Q: What does PBE give for NiIrZnSi in F-43m (at 6 GPa)?
A: The total DOS at the Fermi energy is 0.503 states/eV per atom and the average band velocity magnitude at E_F is 6.256 10⁵ m/s.

Q: What does PBE give for rhombohedral ordered Hf0.25Zr0.75O2 in #166?
A: The conduction-band effective mass is 0.89 m_e.

Task: estimate the PBE+U result for triclinic Bi3CoO6 in #1.
Answer: magnetic moment 0.00 μ_B/atom

Task: estimate the GW (G0W0 from PBEsol) result for rutile TiO2 in #136.
Answer: computed minimum direct band gap 3.357 eV
When it is measured, the smallest direct gap is 3.2 eV (rutile).